Computed values

At the hybrid DFT (HSE06) level, the Zr_Ta defect (site 1 of 2) in Ta4SnC2As in P-6m2 (1-in-16 replacement) shows a density of states within about 0.4 eV of the Fermi level of 0.331 states/eV per atom.
According to DFT (LDA), the (0001) surface of Au2Ga2Sb in P63/mmc (6.4 Å film) has a work function of 4.6 eV.
According to DFT (PBEsol), the vanadium tin oxide VSnO2 in R-3m has a density of states within about 0.4 eV of the Fermi level of 0.701 states/eV per atom, a spin polarisation near the Fermi level of 83.69 % and a largest spin moment on one atom of 1.529 μB.
According to DFT (r2SCAN), Fe substituting for Si in Sn6SiO8 in F-43m (1 in 4) has a largest spin moment on one atom of 3.815 μB.
According to rev-vdW-DF2, the Pt-Al compound Pt3Al in I4/mcm has a density of states within about 0.4 eV of the Fermi level of 0.503 states/eV per atom.
According to PBEsol+DMFT, the (001) surface of B19 VPt in Pmma (4.7 Å film) has a calculated band gap of 0.0 eV.
At the DD-RSH-CAM level, a neutral Te-on-Pb antisite (site 5 of 6) in Pb6Cd2SeTe7 in Pm (32-atom cell) shows a calculated widest gap near the Fermi level of 0.696 eV and a calculated gap between filled and empty levels of 0.696 eV.
According to DFT (r2SCAN), the (11-20) surface of strontium ruthenium osmium oxide SrRuOsO6 in P312 (5.3 Å thick film) has a magnetic moment of 0.0 μB per atom.
At the PET-OMat-S (machine-learned potential) level, the Mo_Al defect in β1-Cu3Al (1-in-8 replacement) shows a substitution energy of 2.6 eV.
According to GFN1-xTB (tight binding), InGa2P2As in Imm2 has a shear modulus (Hill average) of 31.29 GPa, a Young's modulus (Hill average) of 81.39 GPa, a Poisson's ratio (Hill average) of 0.300, a longitudinal speed of sound in a polycrystal of 4.906 km/s, a transverse speed of sound in a polycrystal of 2.620 km/s and an elastic Debye temperature of 303.1 K.
According to HSE06+D3(BJ), the Te_Se defect in GaPSe4 in P-42c (1-in-32 replacement) (remark: doubtful: it includes the strain energy of another functional's geometry) has a substitution energy of 0.6 eV.
At the DFT (PBEsol) level, the Vac_Ni (q = 0) defect (4-fold site) in calcium niobium nickel arsenide Ca2NbNi3As4 in P-4m2 (pure-element reservoirs, 30-atom supercell) shows a formation energy of 1.2 eV.
According to vdW-DF2, the (100) surface of potassium sodium niobium oxide K2NaNbO4 in I-4 (11.4 Å thick film) has a calculated smallest direct gap of 3.093 eV.
At the hybrid DFT (HSE06) level, the barium bismuth sulfide Ba4Bi2S in C2/m shows a formation energy of -1.4 eV per atom.
At the DFT (PBEsol) level, the (110) surface of Ba2Pt3 in Cmce (4.9 Å film) shows a calculated smallest direct gap of 0.379 eV.
At the HSE03+SOC level, the (10-10) surface of La-Sc-Pd-Ga compound LaScPd2Ga2 in P-3m1 (15.4 Å thick film) (remark: doubtful: it includes the strain energy of another functional's geometry) shows a surface energy of 1.5 J/m².
According to DFT (r2SCAN), Pd11SiIn4 in Immm (mid pair) has a density of states within about 0.4 eV of the Fermi level of 0.350 states/eV per atom.
According to HSEsol, MgYAl in P63/mmc has a calculated band gap of 0.0 eV.
At the DFT (PBEsol) level, the Y-Rh-Pd-Ga compound YRh2PdGa4 in R-3m shows a volume of 16 Å³ per atom.
At the DFT (r2SCAN) level, the Mn-Co-Zn compound MnCo5Zn2 in I4/mmm shows a magnetic moment of 1.4 μB per atom.
According to hybrid DFT (HSE06), the (10-10) surface of Zr-Rh-Au-Al compound Zr3Rh2AuAl3 in P-62m (12.5 Å thick film) has a calculated band gap of 0.0 eV.
According to optB88-vdW, the Al_Sn defect in stannite-type Cu2HgSnS4 (1-in-4 replacement) (remark: doubtful: it includes the strain energy of another functional's geometry) has a substitution energy of -1.8 eV.
According to hybrid DFT (HSE06), the (11-20) surface of Cd4ZnS5 in R3m (6.1 Å film) has a mean distance to the nearest neighbour of 2.428 Å, a distance between the film's outermost nuclei of 4.418 Å and a shortest distance between two atoms of 2.263 Å.
According to DFT (r2SCAN), the Vac_As (q = 0) defect in ordered InP0.75As0.25 in I212121 (32-atom supercell) has a mean outward shift of the defect site's first shell of neighbours of -0.267 Å and a largest shift of a host atom of 0.380 Å.
At the hybrid DFT (HSE06) level, a neutral Y-on-Sc antisite (site 2 of 2) in YScN2 in C2/m (32-atom cell) shows a calculated widest gap near the Fermi level of 1.016 eV and a calculated gap between filled and empty levels of 1.016 eV.
At the rev-vdW-DF2 level, the Vac_Pb (q = 0) defect (next to 5 Se and 1 Te) in Pb3SnSe3Te in Amm2 (pure-element reservoirs, 32-atom supercell) (remark: doubtful: it includes the strain energy of another functional's geometry) shows a formation energy of 2.0 eV.
According to TASK, CaRuO4 in I41 has a calculated widest gap near the Fermi level of 1.529 eV and a calculated gap between filled and empty levels of 0.779 eV.
At the DFT (r2SCAN) level, a neutral Cu vacancy (next to 10 Cu and 2 P) in Cu7P in Fm-3m (32-atom cell) shows a mean outward shift of the defect site's first shell of neighbours of -0.040 Å and a largest shift of a host atom of 0.142 Å.
According to DFT (r2SCAN), the Vac_As (q = 0) defect in cesium rubidium gold arsenide CsRb2Au3As2 in R-3m (32-atom supercell) has a mean outward shift of the defect site's first shell of neighbours of -0.020 Å and a largest shift of a host atom of 0.404 Å.
At the hybrid DFT (HSE06) level, S substituting for Se in Y2CdSe4 in I41/amd (1 in 16) (remark: doubtful: it includes the strain energy of another functional's geometry) shows a substitution energy of -0.2 eV.
According to DFT (r2SCAN), the Cr-Rh-Pt compound CrRh2Pt3 in Cm (remark: doubtful) has a magnetic moment of 0.3 μB per atom.
According to DFT (r2SCAN), CaY5Se6 in C2/m has a volume of 24 Å³ per atom.